Simulation summary

At the LDA level, Hg2Cd2SeSTe2 (space group Pmm2) shows an average volume per atom of 30 Å^3/atom.

According to PBEsol, Cr3Si-type V3Au has a formation energy per atom of -0.1 eV atom⁻¹.

According to GFN1-xTB (tight binding), a 2D form of ZrPtS2Se2 (+1.6% biaxial strain in its plane) (remark: doubtful) has an electron effective mass of 0.65 m_e.

According to r2SCAN, rutile VO2 (space group P42/mnm) (spins alternating (110) planes) has an electronic density of states near the Fermi level (within about 0.4 eV) of 0.551 states/eV per atom and a maximum local spin moment of 1.020 Bohr magnetons.